RPBE + dilute-defect thermodynamics run on Re2Al (I4/mmm), 0.2 at.% excess Re (remark: the same calculation in r2SCAN missed its lab check on diffusion in compounds) finished: Arrhenius activation energy of D_c for the Re antisite-vacancy pair at 300 °C, including defect formation and migration = 5.86 eV